Simulation summary

Crystal, System, Functional, Remark, Binding energy (positive if bound) relative to interstitial F 5.8 Å into the amorphous In2O3 (Fermi level at the VBM of amorphous In2O3) [eV]
In-site Al with added F close to the a-HfO2/a-In2O3 interface, 0.3 angstroms inside the In2O3 (amorphous) from interface 1, hybrid DFT (HSE06), one site in one model; the passivant doesn't stay bonded at the defect; includes a wider rearrangement of the stack; its depth differs with its charge; not checked against measurements, 1.29